{"compound": "Sn3TeSe2", "space_group": "Immm, #71", "method": "r²SCAN+rVV10", "mean net atomic charge of Sn from Bader analysis [e]": 0.84, "mean net atomic charge of Te from Bader analysis [e]": -0.70, "mean net atomic charge of Se from Bader analysis [e]": -0.91}
{"compound": "InV2O6", "space_group": "C2, #5", "method": "r²SCAN+U", "mean net atomic charge of In from Bader analysis [e]": 2.08, "mean net atomic charge of V from Bader analysis [e]": 2.31, "mean net atomic charge of O from Bader analysis [e]": -1.12}
{"compound": "TiGa3", "space_group": "I4/mmm, #139", "method": "r²SCAN", "mean net atomic charge of Ti from Bader analysis [e]": 1.18, "mean net atomic charge of Ga from Bader analysis [e]": -0.39}
{"compound": "TlCuScF6", "space_group": "C2", "method": "r²SCAN+U", "mean net atomic charge of Tl from Bader analysis [e]": 0.93, "mean net atomic charge of Cu from Bader analysis [e]": 1.44, "mean net atomic charge of Sc from Bader analysis [e]": 2.24, "mean net atomic charge of F from Bader analysis [e]": -0.77}
{"compound": "AgPdGaO4", "space_group": "Imma", "method": "r²SCAN", "mean net atomic charge of Ag from Bader analysis [e]": 0.76, "mean net atomic charge of Pd from Bader analysis [e]": 1.41, "mean net atomic charge of Ga from Bader analysis [e]": 1.97, "mean net atomic charge of O from Bader analysis [e]": -1.03}
{"compound": "Sr3GeN", "space_group": "Pm-3m, #221", "method": "r²SCAN+rVV10", "mean net atomic charge of Sr from Bader analysis [e]": 1.34, "mean net atomic charge of Ge from Bader analysis [e]": -2.05, "mean net atomic charge of N from Bader analysis [e]": -1.97}
{"compound": "Rb3TlV2O8", "space_group": "P-3m1", "method": "r²SCAN", "mean net atomic charge of Rb from Bader analysis [e]": 0.87, "mean net atomic charge of Tl from Bader analysis [e]": 1.78, "mean net atomic charge of V from Bader analysis [e]": 2.23, "mean net atomic charge of O from Bader analysis [e]": -1.11}
{"compound": "CrNi5As", "space_group": "P4/mmm, #123", "method": "r²SCAN", "mean net atomic charge of Cr from Bader analysis [e]": 0.86, "mean net atomic charge of Ni from Bader analysis [e]": -0.13, "mean net atomic charge of As from Bader analysis [e]": -0.21}
{"compound": "V2PtGe", "space_group": "P4/mmm, #123", "method": "r²SCAN", "mean net atomic charge of V from Bader analysis [e]": 0.92, "mean net atomic charge of Pt from Bader analysis [e]": -1.53, "mean net atomic charge of Ge from Bader analysis [e]": -0.32}
{"compound": "Ra2GaHP4O14", "space_group": "P-1", "method": "r²SCAN", "mean net atomic charge of Ra from Bader analysis [e]": 1.75, "mean net atomic charge of Ga from Bader analysis [e]": 2.12, "mean net atomic charge of H from Bader analysis [e]": 0.68, "mean net atomic charge of P from Bader analysis [e]": 3.87, "mean net atomic charge of O from Bader analysis [e]": -1.56}
{"compound": "C24H18Cu2I2N4O3", "space_group": "C2", "method": "r²SCAN+rVV10", "mean net atomic charge of N from Bader analysis [e]": -1.32, "mean net atomic charge of H from Bader analysis [e]": 0.12, "mean net atomic charge of Cu from Bader analysis [e]": 0.46, "mean net atomic charge of C from Bader analysis [e]": 0.28, "mean net atomic charge of O from Bader analysis [e]": -1.21, "mean net atomic charge of I from Bader analysis [e]": -0.46}
{"compound": "NiInTe2", "space_group": "I-42d, #122", "method": "r²SCAN+rVV10", "mean net atomic charge of Ni from Bader analysis [e]": 0.08, "mean net atomic charge of In from Bader analysis [e]": 0.71, "mean net atomic charge of Te from Bader analysis [e]": -0.40}
{"compound": "Pt2VSe6", "space_group": "P2_1/m, #11", "method": "r²SCAN+rVV10", "mean net atomic charge of Pt from Bader analysis [e]": 0.17, "mean net atomic charge of V from Bader analysis [e]": 1.44, "mean net atomic charge of Se from Bader analysis [e]": -0.30}
{"compound": "Ca3Ir2Ge2", "space_group": "Pbcm, #57", "method": "r²SCAN", "mean net atomic charge of Ca from Bader analysis [e]": 1.36, "mean net atomic charge of Ir from Bader analysis [e]": -1.48, "mean net atomic charge of Ge from Bader analysis [e]": -0.57}
{"compound": "FePt6Al", "space_group": "P4/mmm, #123", "method": "r²SCAN", "mean net atomic charge of Fe from Bader analysis [e]": 1.06, "mean net atomic charge of Pt from Bader analysis [e]": -0.54, "mean net atomic charge of Al from Bader analysis [e]": 2.18}
{"compound": "Ag2CuNpO6", "space_group": "C2/m, #12", "method": "r²SCAN+U", "mean net atomic charge of Ag from Bader analysis [e]": 0.82, "mean net atomic charge of Cu from Bader analysis [e]": 1.24, "mean net atomic charge of Np from Bader analysis [e]": 2.90, "mean net atomic charge of O from Bader analysis [e]": -0.96}
{"compound": "Zn3Ga3Al", "space_group": "P63/m", "method": "r²SCAN", "mean net atomic charge of Zn from Bader analysis [e]": -0.01, "mean net atomic charge of Ga from Bader analysis [e]": -0.22, "mean net atomic charge of Al from Bader analysis [e]": 0.67}
{"compound": "Co10GaB3", "space_group": "Fm-3m, #225", "method": "r²SCAN", "mean net atomic charge of Co from Bader analysis [e]": 0.10, "mean net atomic charge of Ga from Bader analysis [e]": 0.45, "mean net atomic charge of B from Bader analysis [e]": -0.50}
{"compound": "Y2Ni6B", "space_group": "R-3m", "method": "r²SCAN", "mean net atomic charge of Y from Bader analysis [e]": 1.60, "mean net atomic charge of Ni from Bader analysis [e]": -0.46, "mean net atomic charge of B from Bader analysis [e]": -0.46}
{"compound": "LaMg3", "space_group": "Fm-3m, #225", "method": "r²SCAN", "mean net atomic charge of La from Bader analysis [e]": 0.56, "mean net atomic charge of Mg from Bader analysis [e]": -0.19}
{"compound": "AgAs2O6", "space_group": "C2/m, #12", "method": "r²SCAN", "mean net atomic charge of Ag from Bader analysis [e]": 1.18, "mean net atomic charge of As from Bader analysis [e]": 2.87, "mean net atomic charge of O from Bader analysis [e]": -1.15}
{"compound": "GaSe", "space_group": "C2/m, #12", "method": "r²SCAN+rVV10", "mean net atomic charge of Ga from Bader analysis [e]": 0.73, "mean net atomic charge of Se from Bader analysis [e]": -0.73}
{"compound": "Zn4Al5", "space_group": "I4/mmm", "method": "r²SCAN", "mean net atomic charge of Zn from Bader analysis [e]": -0.37, "mean net atomic charge of Al from Bader analysis [e]": 0.30}
{"compound": "Co2FeSi", "space_group": "P4/mmm, #123", "method": "r²SCAN", "mean net atomic charge of Co from Bader analysis [e]": -0.35, "mean net atomic charge of Fe from Bader analysis [e]": 0.39, "mean net atomic charge of Si from Bader analysis [e]": 0.30}